Ni3Ta [P6_3/mmc] was studied in DFT-HSE06, where its electronic density of states near the Fermi level (within about 0.2 eV) equals 0.356 states/eV per atom.
ZrCs2Cl4Br2 [C2/m] was studied in DFT-r2SCAN (remark: doubtful), where its hole eff. mass (directional harmonic avg.) equals 2.925 m0.
Neutral V(Co) in AlCoRu [F-43m] (24-atom cell, from the pure elements) was studied in DFT-r2SCAN, where its formation energy equals 1.7 eV.
Neutral V(Ca) in Mg2CaPAs [P3m1] (45-atom cell) was studied in DFT-r2SCAN, where its mean outward relaxation of the nearest neighbours around the defect equals 0.060 Å and its greatest distance moved by any host atom equals 0.133 Å.